Calculated properties

WC predicts that In2O7Ti2 in C2/m (remark: doubtful: it includes the strain energy of another functional's geometry) has a formation energy of -2.4 eV per atom.
DFT (r2SCAN) gives Al3IrNbTa in P63mc a formation energy of -0.7 eV per atom.